We ran TASK on tetragonal LuNi2Ge2 (space group I4/mmm, no. 139) (remark: not checked against measurements) and found that its Sharvin conductance per unit area through the (001) plane is 0.760 ×10¹⁵ S/m², its Sharvin conductance per unit area through the (100) plane is 0.648 ×10¹⁵ S/m², its Sharvin conductance per unit area through the (110) plane is 0.625 ×10¹⁵ S/m², its Sharvin conductance per unit area through the (101) plane is 0.682 ×10¹⁵ S/m², its Sharvin conductance per unit area through the (111) plane is 0.644 ×10¹⁵ S/m² and its ⟨G/A⟩ in the ballistic limit, averaged over all plane normals is 0.696 ×10¹⁵ S/m².
We ran HSE06 on cubic LiCu2Si (space group Fm-3m, no. 225) (remark: not checked against measurements) and found that its Sharvin conductance per unit area through the (001) plane is 0.816 ×10¹⁵ S/m², its Sharvin conductance per unit area through the (110) plane is 0.813 ×10¹⁵ S/m², its Sharvin conductance per unit area through the (111) plane is 0.839 ×10¹⁵ S/m² and its ⟨G/A⟩ in the ballistic limit, averaged over all plane normals is 0.823 ×10¹⁵ S/m².
When orthorhombic K2SrIn7 (space group Cmcm, no. 63) (r2SCAN-optimized geometry with lattice parameters a < b < c) is calculated with r²SCAN, the Sharvin conductance per unit area through the (001) plane is 0.147 ×10¹⁵ S/m², the Sharvin conductance per unit area through the (100) plane is 0.201 ×10¹⁵ S/m², the Sharvin conductance per unit area through the (010) plane is 0.160 ×10¹⁵ S/m², the Sharvin conductance per unit area through the (110) plane is 0.196 ×10¹⁵ S/m², the Sharvin conductance per unit area through the (101) plane is 0.200 ×10¹⁵ S/m² and the Sharvin conductance per unit area through the (011) plane is 0.167 ×10¹⁵ S/m².
We ran r²SCAN+SOC on LiPd2Sn (space group Fm-3m) (remark: not checked against measurements; the lattice has imaginary phonons at 295 K in one or more functionals) and found that its Sharvin conductance per unit area through the (001) plane is 0.904 ×10¹⁵ S/m², its Sharvin conductance per unit area through the (110) plane is 0.896 ×10¹⁵ S/m², its Sharvin conductance per unit area through the (111) plane is 0.915 ×10¹⁵ S/m² and its ⟨G/A⟩ in the ballistic limit, averaged over all plane normals is 0.903 ×10¹⁵ S/m².
When Cu3Ti-type Cu3Sn (r2SCAN-optimized geometry with lattice parameters a < c < b) is calculated with LAK, the Sharvin conductance per unit area through the (001) plane is 0.730 ×10¹⁵ S/m², the Sharvin conductance per unit area through the (100) plane is 0.737 ×10¹⁵ S/m², the Sharvin conductance per unit area through the (010) plane is 0.802 ×10¹⁵ S/m², the Sharvin conductance per unit area through the (110) plane is 0.796 ×10¹⁵ S/m², the Sharvin conductance per unit area through the (101) plane is 0.778 ×10¹⁵ S/m² and the Sharvin conductance per unit area through the (011) plane is 0.756 ×10¹⁵ S/m².
When tetragonal Pt3Sb (space group I4/mmm, no. 139) (r2SCAN-relaxed structure) is calculated with r²SCAN, the Sharvin conductance per unit area through the (001) plane is 0.0587 ×10¹⁵ S/m², the Sharvin conductance per unit area through the (100) plane is 0.164 ×10¹⁵ S/m², the Sharvin conductance per unit area through the (110) plane is 0.167 ×10¹⁵ S/m², the Sharvin conductance per unit area through the (101) plane is 0.162 ×10¹⁵ S/m² and the Sharvin conductance per unit area through the (111) plane is 0.166 ×10¹⁵ S/m².
We ran PBEsol on cubic CrGa4 (space group Im-3m, no. 229) (r2SCAN-relaxed structure) and found that its Sharvin conductance per unit area through the (001) plane is 0.0634 ×10¹⁵ S/m², its Sharvin conductance per unit area through the (110) plane is 0.0635 ×10¹⁵ S/m² and its Sharvin conductance per unit area through the (111) plane is 0.0654 ×10¹⁵ S/m².
We ran PBEsol on hexagonal Ti5Si3 (space group P63/mcm, no. 193) (r2SCAN-relaxed structure) and found that its Sharvin conductance per unit area through the (0001) plane is 0.396 ×10¹⁵ S/m², its Sharvin conductance per unit area through the (10-10) plane is 0.288 ×10¹⁵ S/m², its Sharvin conductance per unit area through the (11-20) plane is 0.287 ×10¹⁵ S/m² and its Sharvin conductance per unit area through the (10-11) plane is 0.377 ×10¹⁵ S/m².
We ran HSE06 on tetragonal YZnSn2 (space group P4/nmm, no. 129) (r2SCAN-relaxed structure) and found that its Sharvin conductance per unit area through the (001) plane is 0.356 ×10¹⁵ S/m², its Sharvin conductance per unit area through the (100) plane is 0.562 ×10¹⁵ S/m², its Sharvin conductance per unit area through the (110) plane is 0.512 ×10¹⁵ S/m², its Sharvin conductance per unit area through the (101) plane is 0.537 ×10¹⁵ S/m² and its Sharvin conductance per unit area through the (111) plane is 0.503 ×10¹⁵ S/m².
We ran HSE06 on cubic LaRu4P12 (space group Im-3, no. 204) (r2SCAN-relaxed structure) and found that its Sharvin conductance per unit area through the (001) plane is 0.130 ×10¹⁵ S/m², its Sharvin conductance per unit area through the (110) plane is 0.145 ×10¹⁵ S/m² and its Sharvin conductance per unit area through the (111) plane is 0.155 ×10¹⁵ S/m².
We ran r²SCAN+SOC on CaF2-type PtGa2 (remark: not checked against measurements) and found that its Sharvin conductance per unit area through the (001) plane is 0.891 ×10¹⁵ S/m², its Sharvin conductance per unit area through the (110) plane is 0.863 ×10¹⁵ S/m², its Sharvin conductance per unit area through the (111) plane is 0.909 ×10¹⁵ S/m² and its ⟨G/A⟩ in the ballistic limit, averaged over all plane normals is 0.889 ×10¹⁵ S/m².
When CrB-type NiB is calculated with PBEsol (remark: not checked against measurements), the Sharvin conductance per unit area through the (001) plane is 0.859 ×10¹⁵ S/m², the Sharvin conductance per unit area through the (100) plane is 0.581 ×10¹⁵ S/m², the Sharvin conductance per unit area through the (010) plane is 0.706 ×10¹⁵ S/m², the Sharvin conductance per unit area through the (110) plane is 0.600 ×10¹⁵ S/m², the Sharvin conductance per unit area through the (101) plane is 0.684 ×10¹⁵ S/m² and the Sharvin conductance per unit area through the (011) plane is 0.807 ×10¹⁵ S/m².
We ran r²SCAN on TaMoN (space group P4/nmm) (r2SCAN structure) (remark: the lattice has imaginary phonons at 295 K in one or more functionals) and found that its Sharvin conductance per unit area through the (001) plane is 0.205 ×10¹⁵ S/m², its Sharvin conductance per unit area through the (100) plane is 0.742 ×10¹⁵ S/m², its Sharvin conductance per unit area through the (110) plane is 0.650 ×10¹⁵ S/m², its Sharvin conductance per unit area through the (101) plane is 0.693 ×10¹⁵ S/m² and its Sharvin conductance per unit area through the (111) plane is 0.633 ×10¹⁵ S/m².
We ran r²SCAN on hexagonal ZrPtAl (space group P-62m, no. 189) (r2SCAN-relaxed structure) and found that its Sharvin conductance per unit area through the (0001) plane is 0.631 ×10¹⁵ S/m², its Sharvin conductance per unit area through the (10-10) plane is 0.304 ×10¹⁵ S/m², its Sharvin conductance per unit area through the (11-20) plane is 0.296 ×10¹⁵ S/m² and its Sharvin conductance per unit area through the (10-11) plane is 0.559 ×10¹⁵ S/m².
When orthorhombic Ca7Tl3N2 (space group Cmmm, no. 65) (geometry optimized at the r²SCAN level, axis convention c < a < b) is calculated with r²SCAN+SOC, the Sharvin conductance per unit area through the (001) plane is 0.377 ×10¹⁵ S/m², the Sharvin conductance per unit area through the (100) plane is 0.244 ×10¹⁵ S/m², the Sharvin conductance per unit area through the (010) plane is 0.109 ×10¹⁵ S/m², the Sharvin conductance per unit area through the (110) plane is 0.241 ×10¹⁵ S/m², the Sharvin conductance per unit area through the (101) plane is 0.338 ×10¹⁵ S/m² and the Sharvin conductance per unit area through the (011) plane is 0.371 ×10¹⁵ S/m².
We ran PBEsol on hexagonal LaTiGe3 (space group P63/mmc, no. 194) (r2SCAN-relaxed structure) and found that its Sharvin conductance per unit area through the (0001) plane is 0.235 ×10¹⁵ S/m², its Sharvin conductance per unit area through the (10-10) plane is 0.211 ×10¹⁵ S/m², its Sharvin conductance per unit area through the (11-20) plane is 0.214 ×10¹⁵ S/m² and its Sharvin conductance per unit area through the (10-11) plane is 0.213 ×10¹⁵ S/m².
When hexagonal Li2Sb (space group P-62c, no. 190) (r2SCAN-relaxed structure) is calculated with HSE06 (remark: this method found a gap on its coarse mesh, which may be false), the Sharvin conductance per unit area through the (0001) plane is 0.240 ×10¹⁵ S/m², the Sharvin conductance per unit area through the (10-10) plane is 0.0348 ×10¹⁵ S/m², the Sharvin conductance per unit area through the (11-20) plane is 0.0358 ×10¹⁵ S/m² and the Sharvin conductance per unit area through the (10-11) plane is 0.178 ×10¹⁵ S/m².
We ran TASK on L1₂-ordered Pt3Ag (remark: not checked against measurements) and found that its Sharvin conductance per unit area through the (001) plane is 1.07 ×10¹⁵ S/m², its Sharvin conductance per unit area through the (110) plane is 1.07 ×10¹⁵ S/m², its Sharvin conductance per unit area through the (111) plane is 1.04 ×10¹⁵ S/m² and its ⟨G/A⟩ in the ballistic limit, averaged over all plane normals is 1.07 ×10¹⁵ S/m².
We ran r²SCAN on rhombohedral LiSnS2 (space group R-3m, no. 166) (r2SCAN-relaxed structure) (remark: the lattice has imaginary phonons at 295 K in one or more functionals) and found that its Sharvin conductance per unit area through the (0001) plane is 0.346 ×10¹⁵ S/m², its Sharvin conductance per unit area through the (10-10) plane is 0.386 ×10¹⁵ S/m², its Sharvin conductance per unit area through the (11-20) plane is 0.385 ×10¹⁵ S/m² and its Sharvin conductance per unit area through the (10-11) plane is 0.380 ×10¹⁵ S/m².
We ran PBEsol on β-Ta2N (r2SCAN-relaxed structure) and found that its Sharvin conductance per unit area through the (0001) plane is 0.630 ×10¹⁵ S/m², its Sharvin conductance per unit area through the (10-10) plane is 0.368 ×10¹⁵ S/m², its Sharvin conductance per unit area through the (11-20) plane is 0.378 ×10¹⁵ S/m² and its Sharvin conductance per unit area through the (10-11) plane is 0.498 ×10¹⁵ S/m².
When orthorhombic NiSi (space group Pmmn, no. 59) (cell chosen so that a < b) is calculated with TASK (remark: not checked against measurements), the Sharvin conductance per unit area through the (111) plane is 0.525 ×10¹⁵ S/m² and the ⟨G/A⟩ in the ballistic limit, averaged over all plane normals is 0.537 ×10¹⁵ S/m².
When cubic MgCuSn (space group F-43m, no. 216) (r2SCAN-relaxed structure) is calculated with HSE06, the Sharvin conductance per unit area through the (001) plane is 0.703 ×10¹⁵ S/m², the Sharvin conductance per unit area through the (110) plane is 0.687 ×10¹⁵ S/m² and the Sharvin conductance per unit area through the (111) plane is 0.713 ×10¹⁵ S/m².
When orthorhombic CaPdPb (space group Pnma, no. 62) (relaxed using the r2SCAN functional, b the shortest axis and c the longest) is calculated with HSE06, the Sharvin conductance per unit area through the (001) plane is 0.387 ×10¹⁵ S/m², the Sharvin conductance per unit area through the (100) plane is 0.303 ×10¹⁵ S/m², the Sharvin conductance per unit area through the (010) plane is 0.369 ×10¹⁵ S/m², the Sharvin conductance per unit area through the (110) plane is 0.352 ×10¹⁵ S/m², the Sharvin conductance per unit area through the (101) plane is 0.364 ×10¹⁵ S/m² and the Sharvin conductance per unit area through the (011) plane is 0.390 ×10¹⁵ S/m².
When hexagonal Re3N (space group P-6m2, no. 187) is calculated with r²SCAN (remark: not checked against measurements), the Sharvin conductance per unit area through the (0001) plane is 0.985 ×10¹⁵ S/m², the Sharvin conductance per unit area through the (10-10) plane is 0.729 ×10¹⁵ S/m², the Sharvin conductance per unit area through the (11-20) plane is 0.740 ×10¹⁵ S/m², the Sharvin conductance per unit area through the (10-11) plane is 0.818 ×10¹⁵ S/m² and the ⟨G/A⟩ in the ballistic limit, averaged over all plane normals is 0.883 ×10¹⁵ S/m².